* amorphous aluminum calcium silicon oxynitride (Ca/(Al+Ca+Si) = 0.41, Si/(Al+Ca+Si) = 0.09, N/(N+O) = 0.17): r²SCAN (remark: a learned potential made the glass) static dielectric constant 11.0
* amorphous Sb30Ge29Te22Se19: r²SCAN (remark: a learned potential made the glass) static dielectric constant 33.0
* amorphous silicon yttrium oxynitride (Y/(Si+Y) = 0.39, N/(N+O) = 0.57): r²SCAN (remark: a learned potential made the glass) static dielectric constant 13.1
* a-Zr0.7Al0.3O1.85: r²SCAN (remark: a learned potential made the glass) static dielectric constant 18.2
* amorphous B43Si30H27 at 1.561 g/cm³: r²SCAN (remark: a learned potential made the glass) static dielectric constant 9.11
* a-In0.77Si0.17Ge0.06O1.61: r²SCAN (remark: a learned potential made the glass) static dielectric constant 13.5
* amorphous As9Ge9Te82: r²SCAN (remark: a learned potential made the glass) static dielectric constant 32.6
* amorphous Sn64Si20Zn16 oxide: r²SCAN (remark: a learned potential made the glass) static dielectric constant 12.0
* a-La0.59Ti0.28Al0.08Hf0.05O1.66: r²SCAN (remark: a learned potential made the glass) static dielectric constant 23.9
* a-Hf0.52Si0.28Ta0.2O2.1: r²SCAN (remark: a learned potential made the glass) static dielectric constant 12.3
* a-Si0.81Al0.19O1.91: r²SCAN (remark: a learned potential made the glass) static dielectric constant 4.17
* amorphous silicon aluminum oxynitride (Al/(Si+Al) = 0.13, N/(N+O) = 0.43): r²SCAN (remark: a learned potential made the glass) static dielectric constant 6.29
* amorphous Si35In12Te53: r²SCAN (remark: a learned potential made the glass) static dielectric constant 13.1
* a-Ge0.17Se0.83: r²SCAN (remark: a learned potential made the glass) static dielectric constant 7.44
* a-Zn0.51In0.39Si0.1O1.29: r²SCAN (remark: a learned potential made the glass) static dielectric constant 12.8
* a-In0.57Ga0.21Zn0.13Hf0.09O1.48: r²SCAN (remark: a learned potential made the glass) static dielectric constant 16.1
* a-Al0.38Ba0.24Si0.21La0.17O1.49: r²SCAN (remark: a learned potential made the glass) static dielectric constant 11.8
* a-Zr0.55La0.28Hf0.17O1.86: r²SCAN (remark: a learned potential made the glass) static dielectric constant 22.6
* amorphous Ta0.62Al0.27Ba0.11O2.065: r²SCAN (remark: a learned potential made the glass) static dielectric constant 13.6
* amorphous silicon aluminum calcium oxynitride (Al/(Si+Al+Ca) = 0.23, Ca/(Si+Al+Ca) = 0.17, N/(N+O) = 0.59): r²SCAN (remark: a learned potential made the glass) static dielectric constant 9.10
* a-Si-C-N (26 at.% C and 22 at.% N, balance Si, mass density 2.843 g cm⁻³): r²SCAN (remark: a learned potential made the glass) static dielectric constant 11.5
* a-B0.57Si0.24Ca0.19O1.53: r²SCAN (remark: a learned potential made the glass) static dielectric constant 5.63
* amorphous silicon calcium yttrium oxynitride (Ca/(Si+Ca+Y) = 0.17, Y/(Si+Ca+Y) = 0.11, N/(N+O) = 0.39): r²SCAN (remark: a learned potential made the glass) static dielectric constant 9.26
* amorphous Ge30Zn29Sn24Si17 oxide: r²SCAN (remark: a learned potential made the glass) static dielectric constant 9.73